Computed values

Compound, Method, Remark, "E_f (q = 0, Mo-rich, μ_Pb = μ(fcc Pb)) [eV]", "E_f (q = 0, Te-rich, μ_Pb = μ(fcc Pb)) [eV]"
Pb substituting for Te in free-standing monolayer 2H-MoTe2, rev-vdW-DF2, "a lower bound, as the guest's own compounds aren't counted; not checked against measurements", 1.78, 2.05